First-principles data

HgI (mercurous iodide) in F-43m | r²SCAN+D3(BJ) | volumetric mass density 5.907 g/cc | mean distance to the closest neighbouring atom 3.104 Å | a 7.168 Å | shortest Hg nearest-neighbor distance 3.104 Å; vs measured: HgI (tetragonal, I4/mmm): density = 7.7 g/cm³ (298 K)
InFeCrO4 in R3m | PBE | volumetric mass density 5.557 g/cc | mean distance to the closest neighbouring atom 2.011 Å | a 3.383 Å | c-axis length 25.93 Å | mean In-site bond distance (CN = 6) 2.233 Å
Nb3SnS8 in Imm2 | PBE+D3(BJ) | volumetric mass density 4.591 g/cc | mean distance to the closest neighbouring atom 2.485 Å | a 3.388 Å | unit cell dimension b 23.79 Å | c-axis length 5.869 Å | mean Nb-site bond distance (CN = 6) 2.481 Å
rock-salt BaTe in Fm-3m | PBE | volumetric mass density 4.939 g/cc | mean distance to the closest neighbouring atom 3.545 Å | a 7.089 Å | mean Ba-site bond distance (CN = 6) 3.545 Å; vs measured: density = 5.13 g/cm³ (298 K), a = 6.986 Å (NaCl type)